Q: What does r2SCAN give for Ca2ThZrSb2 (P-4m2)?
A: The density is 6.07 g/cc, the energy relative to the most stable decomposition products is 102 meV/atom, the atomization energy per atom is 4.33 eV per atom and the N(E_F) is 0.26 per eV per atom.

Task: estimate the r2SCAN result for ZrO2: monoclinic ZrO2 with 1 C, 1 N and 1 H added, and 1 O removed, structure 023b4e.
Answer: energy relative to the starting structure -0.86 eV

Q: What does r2SCAN give for LiTiO(PO4) (Pna2_1)?
A: The electron self-trapping energy is 0.91 eV, the self-trapped electron level depth is 2.06 eV and the energy level below the CBM of an electron self-trapped on Ti is 2.06 eV.

Task: estimate the r²SCAN+rVV10 result for Pd6AuBi (Fm-3m).
Answer: density 13.51 g/cc, energy relative to the most stable decomposition products -14 meV/atom, atomization energy per atom 4.32 eV per atom and N(E_F) 0.57 per eV per atom

Task: estimate the PBE result for La3Ga (Pm-3m).
Answer: density 6.68 g/cc, energy relative to the most stable decomposition products 53 meV/atom, atomization energy per atom 4.09 eV per atom and N(E_F) 1.48 per eV per atom

Task: estimate the r2SCAN result for CoAcO3 (Pm-3m) (non-spin-polarized).
Answer: formation energy -2.51 eV per atom

Q: What does PBE give for the (10-12) surface of BaCu2 (P6/mmm)?
A: The surface energy per unit area is 0.65 J/m2.

Task: estimate the r2SCAN result for ScAlCS (P6_3mc).
Answer: calculated bandgap 0.80 eV